Simulation summary

1. hexagonal GaTe, Br$_{\mathrm{Te}}$: r2SCAN+rVV10 with HSE06 band edges zero-phonon line (ZPL) for hole capture at q = -1 0.47 eV, relaxation energy for hole capture in charge state -1 0.34 eV, average phonon energy for hole capture in charge state -1 14 meV, classical hole capture barrier (q = -1) 0.01 eV
2. dolomite (C$_2$CaMgO$_6$), V$_{\mathrm{O}}$: r2SCAN with HSE06 band edges zero-phonon transition energy for electron capture by the q = +1 defect 4.50 eV, d$_{FC}$ (electron capture, initial charge state +1) 1.94 eV, mean energy of the phonons coupled to electron capture by a center of charge +1 106 meV, lower bound on the HR factor for electron capture at charge +1 18.4, classical barrier for electron capture by multiphonon emission at a center of charge +1 0.84 eV, peak emission energy E$_{em}$ for electron capture at charge +1 (if radiative) 2.56 eV
3. orthorhombic CaO$_3$Zr in Pnma, No. 62, Nb$_{\mathrm{Zr}}$: HSE06 zero-phonon line (ZPL) for hole capture at q = 0 4.32 eV, relaxation energy for hole capture in charge state 0 1.04 eV, average phonon energy for hole capture in charge state 0 83 meV, S (Huang–Rhys, lower bound) for h⁺ capture at q = 0 12.5, classical hole capture barrier (q = 0) 2.59 eV, E$_{em}$ (radiative h⁺ capture, initial charge 0) 3.28 eV
4. O$_6$Sr$_2$WZn in P2$_1$/c, No. 14, La$_{\mathrm{Sr}}$: r2SCAN with HSE06 band edges (remark: further charges may be stable; The perfect crystal gains by a distortion that a defect or a carrier set off in another calculation, so it is probably unstable at 0 K, and these numbers are for the undistorted form) zero-phonon line (ZPL) for hole capture at q = 0 3.72 eV, relaxation energy for hole capture in charge state 0 0.89 eV, average phonon energy for hole capture in charge state 0 76 meV, S (Huang–Rhys, lower bound) for h⁺ capture at q = 0 11.6, classical hole capture barrier (q = 0) 2.26 eV, E$_{em}$ (radiative h⁺ capture, initial charge 0) 2.83 eV
5. Hf$_2$Pt$_4$Sb$_4$Zr in I$\bar{4}$2m, No. 121, V$_{\mathrm{Sb}}$, Wyck. 4e, frac. coords [0, 0, 0.27]: r2SCAN with HSE06 band edges zero-phonon transition energy for electron capture by the q = 0 defect 0.87 eV, d$_{FC}$ (electron capture, initial charge state 0) 0.10 eV, mean energy of the phonons coupled to electron capture by a center of charge 0 18 meV, lower bound on the HR factor for electron capture at charge 0 5.6, classical barrier for electron capture by multiphonon emission at a center of charge 0 1.48 eV, peak emission energy E$_{em}$ for electron capture at charge 0 (if radiative) 0.77 eV
6. C$_2$H$_{10}$N$_2$O$_6$P$_2$Zn$_2$ in P2$_1$/c, No. 14, V$_{\mathrm{H}}$, Wyck. 4e, frac. coords [0.14, 0.58, 0.93]: r2SCAN+rVV10 with HSE06 band edges (remark: further charges may be stable) zero-phonon transition energy for electron capture by the q = +1 defect 4.30 eV, d$_{FC}$ (electron capture, initial charge state +1) 2.24 eV, mean energy of the phonons coupled to electron capture by a center of charge +1 100 meV, lower bound on the HR factor for electron capture at charge +1 22.4, classical barrier for electron capture by multiphonon emission at a center of charge +1 0.47 eV, peak emission energy E$_{em}$ for electron capture at charge +1 (if radiative) 2.06 eV
7. AlP$_3$Si in Pnma, No. 62, V$_{\mathrm{P}}$, crystallographic site 8d, x/a = 0.11, y/b = 0.06, z/c = 0.61: r2SCAN with HSE06 band edges zero-phonon line (ZPL) for hole capture at q = 0 0.54 eV, relaxation energy for hole capture in charge state 0 0.30 eV, average phonon energy for hole capture in charge state 0 32 meV, S (Huang–Rhys, lower bound) for h⁺ capture at q = 0 9.3, classical hole capture barrier (q = 0) 0.05 eV
8. InO$_6$Sr$_2$Ta in C2/m, No. 12, V$_{\mathrm{Sr}}$: r2SCAN with HSE06 band edges (remark: further charges may be stable) zero-phonon transition energy for electron capture by the q = -1 defect 4.59 eV, d$_{FC}$ (electron capture, initial charge state -1) 1.33 eV, mean energy of the phonons coupled to electron capture by a center of charge -1 48 meV, lower bound on the HR factor for electron capture at charge -1 27.5, classical barrier for electron capture by multiphonon emission at a center of charge -1 2.00 eV, peak emission energy E$_{em}$ for electron capture at charge -1 (if radiative) 3.26 eV